Simulation summary

r²SCAN gives LaAs2 (P21/c) a magnetic moment of 0.0 μ_B/atom.
r2SCAN+rVV10 predicts that Tb5ZnTe4 (C2/m, #12) (remark: 4f moments left out) has a magnetic moment of 0.0 μ_B/atom.
r2SCAN+rVV10 predicts that Ba4Hf3O10 (I4/mmm, #139) has a magnetic moment of 0.0 μ_B/atom.
r2SCAN+rVV10 predicts that Pb7TeBr12 (R-3, #148) has a magnetic moment of 0.0 μ_B/atom.
revTPSS predicts that purple plague (AuAl2) (Fm-3m, #225) has a magnetic moment of 0.0 μ_B/atom.
r2SCANh predicts that SrTi2Nb2O6 (P4/mmm, #123) has a magnetic moment of 0.0 μ_B/atom.
r²SCAN predicts that Ag2CuAsS4 (Pmn2_1, #31) has a magnetic moment of 0.0 μ_B/atom.
HSE gives MgPt3O6 (Cmmm) a magnetic moment of 0.0 μ_B/atom.
r²SCAN predicts that AgScO2 (P6_3/mmc, #194) has a magnetic moment of 0.0 μ_B/atom.
r²SCAN gives LaIrGe (I4_1md, #109) a magnetic moment of 0.0 μ_B/atom.
HSE predicts that Cu3TaTe2Se2 (Cmm2, #35) has a magnetic moment of 0.0 μ_B/atom.
r²SCAN predicts that Sc6SbSe4 (C2/m, #12) has a magnetic moment of 0.0 μ_B/atom.